{"compound": "AgMg₃Se₄", "space_group": "I4̄2m, No. 121", "method": "r2SCAN+rVV10, for the best-conducting or the mean polarisation", "remark": "above a zero of ε1 at 1.23 eV that is too damped to count", "lowest plasmon energy (best-conducting or mean polarization) [eV]": 14.75}
{"compound": "Sc3GaS6", "space_group": "R3", "method": "DFT-r2SCAN", "net magnetization [μB/atom]": 0.00}
{"compound": "chalcopyrite zinc germanium phosphide", "space_group": "I4̄2d, No. 122", "method": "strained cells' levels (r2SCAN, without spin-orbit coupling)", "deformation potential constant E1 for electrons [eV]": 2.4}
{"compound": "Ba₂Cu₂O₅", "space_group": "Pna2₁, No. 33", "method": "r2SCAN+U", "volume per atom [A^3/atom]": 16.9}
{"compound": "Sr₂GeS₄", "space_group": "Ama2, No. 40", "method": "DFT-r2SCAN", "ΔEf [eV atom⁻¹]": -1.64}
{"compound": "PtSnSe", "space_group": "P2₁3, No. 198", "method": "Boltzmann equation in r2SCAN", "wave-like tunneling fraction of the lattice thermal conductivity at 300 K from the Boltzmann transport equation with r2SCAN [%]": 0.86, "lattice thermal conductivity anisotropy ratio κ_max/κ_min at 300 K (BTE, r2SCAN)": 1.00, "lattice thermal conductivity along the least conductive direction at 300 K (BTE, r2SCAN) [W m⁻¹ K⁻¹]": 10.08, "mean fractional phonon linewidth at T = 300 K from r²SCAN Boltzmann transport calculations [%]": 0.44, "orientation-averaged phonon thermal conductivity at 300 K from r²SCAN Boltzmann transport calculations [W m⁻¹ K⁻¹]": 10.08}
{"compound": "Tb₂FeC₄", "space_group": "Ibam, No. 72", "method": "DFT-r2SCAN", "ΔEf [eV atom⁻¹]": -0.35}
{"compound": "Zn₂GeS₄", "space_group": "I4̄, No. 82", "method": "HSE06 with spin-orbit coupling where it matters, at 300 K", "HSE06 density-of-states hole mass mdh [m_e]": 1.34, "m*_DOS,e (HSE06) [m_e]": 0.27}
{"compound": "Li₂B₂S₅", "space_group": "Cmcm, No. 63", "method": "r2SCAN+rVV10 with the gap of HSE06, with independent particles", "k_film(193 nm)": 0.55, "film n at 193 nm": 2.27}
{"compound": "BaSrO2", "space_group": "R-3m", "system": "(10-17) surface", "method": "DFT-r2SCAN", "specific surface energy [J m-2]": 0.66}
{"compound": "CdAl₄Sb₄S", "space_group": "R3m, No. 160", "method": "DFT-r2SCAN", "ΔEf [eV atom⁻¹]": -0.39}
{"compound": "TlWSbO₆", "space_group": "Ima2, No. 46", "method": "DFT-r2SCAN", "density [g/cm^3]": 7.35, "decomposition energy (negative if stable) [meV per atom]": -32, "E_coh [eV atom⁻¹]": 5.13}